## orthorhombic strontium hydroxide in Pnma
HSE06 results
heat of formation: -1.89 eV/atom
observed: formation enthalpy = -959.4 kJ/mol (298 K)